transition-state theory on optB88-vdW//r2SCAN+rVV10 predicts that the reaction [C2H5O]* + Ru(tmm)(CO)3 → [C2H5O]Ru(tmm)(CO)2* + CO (Ru(tmm)(CO)3 = tricarbonyl(trimethylenemethane)ruthenium) at a full inhibitor layer of ethanol (bound by EtOH → C2H5O* + ½ H2; 5.7 per nm²), less one molecule per cell, on bare Ru(0001) (1.57 nm² cell, gas at 10 Pa) (remark: not checked against measurements; with estimated vibrations) has a Arrhenius activation energy of desorption of the gaseous product (250 °C) of 0.39 eV and a log10 of the rate constant of desorption of the gaseous product in s⁻¹ (250 °C) of 10.9.
transition-state theory on r2SCAN+rVV10 gives the reaction [C2H3O2]* + Hf(MeCp)2Me2 → Me* + [C2H3O2]Hf(MeCp)2Me (Hf(MeCp)2Me2 = dimethylbis(methylcyclopentadienyl)hafnium) at a full inhibitor layer of acetic acid (bound by AcOH + NH2* → C2H3O2* + NH3; 4.3 per nm²), less one molecule per cell, on amorphous Si$_3$N$_4$ film surface with NH$_2$ and NH site densities of 4.3 and 4.3 nm⁻², respectively (1.16 nm² slab cell, gas phase at 10 Pa) (remark: not checked against measurements; its edge-sharing tetrahedra may be unusually reactive; one patch of a glass that a learned potential made; the slab has a lower form; with estimated vibrations) a Arrhenius activation energy of desorption of the gaseous product (250 °C) of 0.74 eV, a log10 of the prefactor of desorption of the gaseous product in s⁻¹ (250 °C) of 19.3 and a log10 of the rate constant of desorption of the gaseous product in s⁻¹ (250 °C) of 12.2.
transition-state theory on ωB97M-V//r2SCAN+rVV10 predicts that the reaction O-H* + Ru(EtCp)2 → O-Ru(EtCp)* + EtCpH (Ru(EtCp)2 = bis(ethylcyclopentadienyl)ruthenium) at a full inhibitor layer of benzoic acid (bound by PhCOOH + OH* → C7H5O2* + H2O; 0.7 per nm²) on methylated a-SiO$_2$ slab modeling SiOCH, bearing 2.8 Si-CH$_3$ groups and 1.4 OH groups per nm² (1.45 nm² slab cell, gas phase at 10 Pa) (remark: not checked against measurements; one patch of a glass that a learned potential made; the separated products may be too high; the slab may have a lower form; with estimated vibrations) has a Arrhenius activation energy of desorption of the gaseous product (250 °C) of 1.18 eV and a log10 of the rate constant of desorption of the gaseous product in s⁻¹ (250 °C) of 7.9.
transition-state theory on ωB97M-V//r2SCAN+rVV10 predicts that the reaction OH* + triazole → C2H2N3* + H2O (triazole = 1,2,4-triazole) on amorphous HfO$_2$ film surface with an areal OH density of 6.7/nm² (1.19 nm² slab cell, gas phase at 10 Pa) (remark: not checked against measurements; one patch of a glass that a learned potential made) has a Arrhenius activation energy of desorption of the gaseous product (250 °C) of 0.67 eV and a log10 of the rate constant of desorption of the gaseous product in s⁻¹ (250 °C) of 10.7.
transition-state theory on HSE06-D3(BJ)//r2SCAN+rVV10 gives the reaction Ru(tmm)(CO)3 → Ru(tmm)(CO)2* + CO (Ru(tmm)(CO)3 = tricarbonyl(trimethylenemethane)ruthenium) at a full inhibitor layer of 3-hexyne (bound by hexyne + H* → C6H11*; 2.7 per nm²) on amorphous TiO$_2$ film surface with an areal OH density of 4.1/nm² (1.46 nm² slab cell, gas phase at 10 Pa) (remark: not checked against measurements; one patch of a glass that a learned potential made; with estimated vibrations) a Arrhenius activation energy of desorption of the gaseous product (250 °C) of 0.24 eV and a log10 of the rate constant of desorption of the gaseous product in s⁻¹ (250 °C) of 12.0.
transition-state theory on rev-vdW-DF2//r2SCAN+rVV10 predicts that the reaction C5H7O2* + H2O → Hacac + OH* at a full inhibitor layer of acetylacetone (enol) (bound by Hacac → C5H7O2* + ½ H2; 3.4 per nm²) on clean (100)-oriented TiN surface (1.78 nm² slab cell, gas phase at 10 Pa) (remark: r2SCAN+rVV10 missed its lab check on layers' densities and losses) has a Arrhenius activation energy of desorption of the gaseous product (250 °C) of 0.72 eV and a log10 of the rate constant of desorption of the gaseous product in s⁻¹ (250 °C) of 12.6.
transition-state theory on optB88-vdW//r2SCAN+rVV10 predicts that the reaction O-H* + Hf(OiPr)4 → O-Hf(OiPr)3* + iPrOH (Hf(OiPr)4 = tetraisopropoxohafnium) on Cu$_2$O(100) model of the Cu native oxide, with 5.6 bridging OH sites per nm² (1.43 nm² slab cell, gas phase at 10 Pa) (remark: not checked against measurements) has a Arrhenius activation energy of desorption of the gaseous product (250 °C) of 0.68 eV and a log10 of the rate constant of desorption of the gaseous product in s⁻¹ (250 °C) of 11.5.
transition-state theory on r2SCAN+rVV10 gives the reaction Si-H* + TiI4 → Si-I* + TiHI3 on dimerized Si(100)-(2×1) surface saturated with one H atom per dimer atom (1.18 nm² slab cell, gas phase at 10 Pa) (remark: not checked against measurements) a Arrhenius activation energy of desorption of the gaseous product (250 °C) of 0.59 eV, a log10 of the prefactor of desorption of the gaseous product in s⁻¹ (250 °C) of 18.5 and a log10 of the rate constant of desorption of the gaseous product in s⁻¹ (250 °C) of 12.8.
transition-state theory on r2SCAN+rVV10 gives the reaction O-H* + HfCl4 → O-HfCl3* + HCl on amorphous Al2O3 with 7.2 OH per nm² (1.11 nm² cell, gas at 10 Pa) (remark: not checked against measurements; one patch of a glass that a learned potential made; other bonds change too; the slab has a lower form) a Arrhenius activation energy of desorption of the gaseous product (250 °C) of 0.21 eV, a log10 of the prefactor of desorption of the gaseous product in s⁻¹ (250 °C) of 14.5 and a log10 of the rate constant of desorption of the gaseous product in s⁻¹ (250 °C) of 12.6.
transition-state theory on HSE06-D3(BJ)//r2SCAN+rVV10 gives the reaction C4H10O3P* + H2O → BuPO3H2 + OH* at a full inhibitor layer of butylphosphonic acid (bound by BuPO3H2 + OH* → PC4H10O3* + H2O; 4.7 per nm²) on amorphous Ta2O5 with 4.7 OH per nm² (1.27 nm² cell, gas at 10 Pa) (remark: r2SCAN+rVV10 missed its lab check on layers' densities and losses; one patch of a glass that a learned potential made; the reference surface relaxed to a lower form; the slab has a lower form) a Arrhenius activation energy of desorption of the gaseous product (250 °C) of 1.87 eV and a log10 of the rate constant of desorption of the gaseous product in s⁻¹ (250 °C) of 4.1.
transition-state theory on optB88-vdW//r2SCAN+rVV10 predicts that the reaction C3H9OSi* + H2O → C3H10OSi + OH* at a full inhibitor layer of (dimethylamino)trimethylsilane (bound by SiMe3(NMe2) + H* → SiC3H9* + C2H7N; 3.0 per nm²) on hydroxylated m-ZrO$_2$($\bar{1}$11) slab carrying 4.5 bridging OH per nm² (1.33 nm² slab cell, gas phase at 10 Pa) (remark: r2SCAN+rVV10 missed its lab check on layers' densities and losses) has a Arrhenius activation energy of desorption of the gaseous product (250 °C) of 0.77 eV and a log10 of the rate constant of desorption of the gaseous product in s⁻¹ (250 °C) of 12.1.
transition-state theory on optB88-vdW//r2SCAN+rVV10 predicts that the reaction N-H* + SiMe3(NMe2) → N-SiMe3* + HNMe2 (SiMe3(NMe2) = (dimethylamino)trimethylsilane) on AlN(0001), with NH2 on three in four of the top Al atoms and NH3 on the rest (1.00 nm² cell, gas at 10 Pa) (remark: not checked against measurements; the polar slab has an unscreened field) has a Arrhenius activation energy of desorption of the gaseous product (250 °C) of 0.46 eV and a log10 of the rate constant of desorption of the gaseous product in s⁻¹ (250 °C) of 11.3.
transition-state theory on rev-vdW-DF2//r2SCAN+rVV10 predicts that the reaction OH* + BuPO3H2 → O2P(OH)Bu* + H2O (BuPO3H2 = butylphosphonic acid) on amorphous MoO$_3$ with an OH density of 4.1 nm⁻², as a model of native Mo oxide (1.46 nm² slab cell, gas phase at 10 Pa) (remark: not checked against measurements; one patch of a glass that a learned potential made; the path is probably at a poor site) has a Arrhenius activation energy of desorption of the gaseous product (250 °C) of 1.00 eV and a log10 of the rate constant of desorption of the gaseous product in s⁻¹ (250 °C) of 7.4.
transition-state theory on HSE06-D3(BJ)//r2SCAN+rVV10 predicts that the reaction O-H* + Ru(EtCp)(NC4H4) → O-Ru(EtCp)* + pyrrole (Ru(EtCp)(NC4H4) = (ethylcyclopentadienyl)(pyrrolyl)ruthenium) on amorphous WO$_3$ with an OH density of 4.1 nm⁻², as a model of native W oxide (1.46 nm² slab cell, gas phase at 10 Pa) (remark: not checked against measurements; one patch of a glass that a learned potential made) has a Arrhenius activation energy of desorption of the gaseous product (250 °C) of 0.72 eV and a log10 of the rate constant of desorption of the gaseous product in s⁻¹ (250 °C) of 10.7.
transition-state theory on optB88-vdW//r2SCAN+rVV10 predicts that the reaction C4H10O3P* + H2 → BuPO3H2 + H* at a full inhibitor layer of butylphosphonic acid (bound by BuPO3H2 → PC4H10O3* + ½ H2; 5.4 per nm²) on clean Cu(111) surface (1.48 nm² slab cell, gas phase at 10 Pa) (remark: r2SCAN+rVV10 missed its lab check on layers' densities and losses) has a Arrhenius activation energy of desorption of the gaseous product (250 °C) of 1.85 eV and a log10 of the rate constant of desorption of the gaseous product in s⁻¹ (250 °C) of 3.5.